Calculated properties

Within rev-vdW-DF2, an ordered monolayer of the thiol C7H8S (R-SH → RS* + ½ H2, R = benzyl) on pristine (100) face of TiN (molecular coverage 3.2 nm⁻², 2 per periodic cell) (remark: this kind of calculation missed its lab check; such tilts were far too large) is found to have a tail tilt ⟨θ⟩ from the surface normal of 53 deg.